Pt2Ti2Se5Te3 (P3m1), neutral interstitial Te, 36-atom cell
functional: MGGAC
electronic density of states near the Fermi level (within about 0.4 eV): 0.314 states/eV per atom
spin polarization near E_F: 11.25 %
net magnetic moment of the simulation cell (spin only): 0.685 Bohr magnetons
largest single-site spin moment (m_max): 0.555 Bohr magnetons

GdCa2O3 (C2/m), Gd-site Lu, 1 in 4
functional: HSE
net magnetic moment of the simulation cell (spin only): 7.642 Bohr magnetons
largest single-site spin moment (m_max): 7.079 Bohr magnetons

cubic V3Si
functional: HSE
formation energy: -0.56 eV/atom
expt.: formation enthalpy -150.7 kJ/mol (cubic)

Hf5ScC6 (C2/m)
functional: HSE12s
electronic density of states near the Fermi level (within about 0.4 eV): 0.195 states/eV per atom

Zn2IrSr (11-20) surface (R-3m), 10.7 Å film
functional: GGA-PBEsol
work function: 3.66 eV

ThNa2P2 (P-3m1)
functional: HSE
calculated max. energy gap near E_F: 2.025 eV
calculated HOMO-LUMO energy gap ΔE_HL: 2.025 eV

RbCuTe3 (C2/c), (001) surface, 3.8 Å film
functional: GGA-PBEsol
surface energy σ: 0.28 J/m²

CuAu-ordered AlCuSe2, Cu-site Zn, 1 in 8
functional: DD-r2SCANH
calculated max. energy gap near E_F: 2.044 eV
calculated HOMO-LUMO energy gap ΔE_HL: 0.000 eV
expt.: undoped AlCuSe2 (chalcopyrite, I-42d): band gap 2.67 eV (298 K)

Sn2MnY6 (P-62m)
functional: MACE-MPA-0 (machine-learned potential)
bulk modulus B: 43 GPa

Pd2PtHf, (100) surface slab, about 10 Å thick ({110} on the underlying tetragonal axes), with Cu for the outermost Pd
functional: HSE
remark: doubtful: this k-mesh is coarse for a metal
work function: 4.05 eV

HfRhSi, (100) film, about 13 Å thick, with Ti for the outermost Hf
functional: HISS
work function: 3.19 eV

Mg2Ti4CN (P-3m1)
functional: vdW-DF-cx
electronic density of states near the Fermi level (within about 0.4 eV): 0.714 states/eV per atom

GaCuZr (F-43m)
functional: PET-OMAD-S (machine-learned potential)
G_VRH: 56.19 GPa
E_Hill: 144.9 GPa
elastic modulus C11: 191.8 GPa
elastic modulus C12: 76.55 GPa
elastic modulus C44: 55.26 GPa
isotropic Poisson ratio (VRH): 0.290

V4WRu (P4/mmm), (101) surface, 11.3 Å film
functional: HSE
remark: doubtful: it includes the strain energy of another functional's geometry
surface energy σ: 3.27 J/m²

RuV3 (110) surface (Fm-3m), 6.3 Å film
functional: mBEEF
work function: 4.75 eV

Fe2Y5 (100) surface (C2/c), 7.7 Å film
functional: vdW-DF2
work function: 3.00 eV

InBaP, (100) surface slab, about 8 Å thick (on the ordered crystal's own axes), with Ca for the outermost Ba
functional: r²SCAN
work function: 3.83 eV

γ′-Co3Ta, Co-site Nb, 1 in 24
functional: r²SCAN
remark: doubtful: a missing or small moment may come from starting with too little spin, or none
electronic density of states near the Fermi level (within about 0.4 eV): 0.837 states/eV per atom

AuAg2S2 (I4/mmm)
functional: MACE-MPA-0 (machine-learned potential)
remark: without LO-TO splitting
top zone-centre optical mode: 298 cm-1

Ag9Zn2Ga (P4/mmm), Cd substituting for Zn, 1 in 4
functional: r²SCAN
mean distance between the dopant and its 12 nearest neighbours: 2.907 Å
change in average atomic volume: 1.522 %

Fe2NbTaB2 (Amm2), neutral B vacancy (site 1 of 2), 30-atom cell
functional: v2-sregTM
electronic density of states near the Fermi level (within about 0.4 eV): 0.482 states/eV per atom
spin polarization near E_F: -9.69 %
net magnetic moment of the simulation cell (spin only): 19.46 Bohr magnetons
largest single-site spin moment (m_max): 2.300 Bohr magnetons

MgSeO4 (I-4), (100) surface, 5.4 Å film
functional: GGA-PBEsol
EA: 4.39 eV

RuSrO3 (R-3c), neutral O vacancy, 30-atom cell, from the pure elements
functional: HSE
remark: doubtful: it includes the strain energy of another functional's geometry
E_f: 3.42 eV

Zn3Mg2O5 (C2)
functional: GGA-PBEsol
hole effective mass m_h* harmonically averaged over directions: 0.852 m_e
G_VRH: 41.43 GPa
E_Hill: 112.7 GPa
isotropic Poisson ratio (VRH): 0.360
longitudinal acoustic velocity (polycrystalline average): 6.434 km/s
polycrystalline transverse sound velocity: 3.012 km/s

Ca2N2I (010) surface (C2/c), 4.1 Å film
functional: r²SCAN
⟨d_NN⟩: 2.100 Å
height difference between the highest and lowest nuclei in the film: 2.773 Å
separation of the closest pair of atoms: 1.342 Å

Zn3HgCdTe5 (Cm)
functional: r²SCAN
atomic volume: 31.1 A^3/atom

Al3AsSb2 (100) surface (I-4m2), 8.5 Å film
functional: r²SCAN
EA: 4.09 eV

α-Cr, Mn on a lattice site, 1 in 32
functional: GGA-PBEsol
remark: doubtful
substitution energy: 0.02 eV

Au4MgSr2Ge3 (C222), Ge-site Sn (4-fold site), 1 in 9
functional: r²SCAN
electronic density of states near the Fermi level (within about 0.4 eV): 0.388 states/eV per atom

PtNi5 (P4/mmm)
functional: PET-OMat-S (machine-learned potential)
formation energy: 0.00 eV/atom

Co9Nb2Ta (0001) surface (R-3m), 6.2 Å film
functional: SOGGA
work function: 4.81 eV

AsP3 (Cm), two-dimensional structure, 1 layer
functional: r2SCAN+D3(BJ)
⟨d_NN⟩: 2.273 Å
thickness between the outermost atoms: 1.334 Å
a: 3.341 Å
lattice constant b: 5.786 Å